| compound | symmetry | theory | remark | result |
|---|---|---|---|---|
| monoclinic InMg₂AgS₄ | Cm, #8 | r2SCAN | signs depend on the cell's orientation | electronic term of the EO tensor element r31 0.02 pm/V; electronic term of the EO tensor element r62 -1.50 pm/V; electronic term of the EO tensor element r23 -0.05 pm/V; electronic term of the EO tensor element r53 0.02 pm/V; electronic term of the EO tensor element r11 -0.15 pm/V; electronic term of the EO tensor element r21 -1.49 pm/V |
| trigonal GaInCaF₆ | P312, #149 | r2SCAN | signs depend on the cell's orientation | electronic term of the EO tensor element r41 0.00 pm/V; electronic term of the EO tensor element r22 -0.15 pm/V |
| tetragonal Ag₂SrF₈ | I422, #97 | r2SCAN | signs depend on the cell's orientation | electronic term of the EO tensor element r41 0.00 pm/V |
| wurtzite boron arsenide | - | r2SCAN | signs depend on the cell's orientation | electronic term of the EO tensor element r33 0.45 pm/V; electronic term of the EO tensor element r13 -0.25 pm/V; electronic term of the EO tensor element r51 -0.23 pm/V |